Calculated properties

Compound	Space group	System	Method	Remark	¹⁴N isotropic hyperfine coupling constant [MHz]	Dipolar hyperfine coupling T of ¹⁴N (A∥ = A_iso + 2T) [MHz]
h-boron nitride	P6_3/mmc	complex of a substitutional Al impurity at the B site and a substitutional Al impurity at the B site (Al_B–Al_B), at the measured lattice, charge +1, spin 1/2, about C2 symmetry, nucleus: N with 1 B at 1.41 Å and 2 Al at 1.80 Å, with the most spin	r2SCAN on HSE06 geometries	in a test radical the isotropic part was over 25% off the all-electron value	38.2	32.9